First-principles data

* Be₄MgTe₅ (I-4m2): hybrid DFT (HSE06) calculated band gap E_g 2.7 eV